Simulation summary

With r²SCAN+SOC, we obtain for the (100) facet of tetragonal FePd3 (I4/mmm) (3.8 Å thick film) a work function Φ of 4.66 eV.

With GGA-PBEsol, we obtain for Pd-site Pt (PtPd) (site 2 of 4) in tetragonal Pd9Au2Zn (P4/mmm) (sublattice concentration 1/36) a density of electronic states g(E) within roughly 0.4 eV on either side of the Fermi level of 1.057 states/eV per atom.